Simulation summary

compound  symmetry  method  atomic volume [Å³ per atom]
BeRh2O4  Fd-3m  r²SCAN  9.6
sodium aurate (NaAuO$_2$)  Cmcm, no. 63  r²SCAN  14.7